[ωB97X] CuBC4N4 (P-43m) (remark: doubtful: the cell isn't fully relaxed): computed smallest direct gap = 9.969 eV
[HSE06] AgZnNO4 (I-4): computed smallest direct gap = 3.989 eV
[HSE06] silver diphosphide (AgP2) (P2_1/c), -1% (100) biaxial strain: computed smallest direct gap = 1.310 eV
[HSE06] Rb2SnH6 (Fm-3m), on the lattice of K2SnH6: computed smallest direct gap = 2.923 eV